| Compound | Symmetry | System | Theory | Calculated band gap [eV] |
|---|---|---|---|---|
| MgCd3Se4 | P-43m | start: r²SCAN | GW (G0W0@r2SCAN) | 2.31 |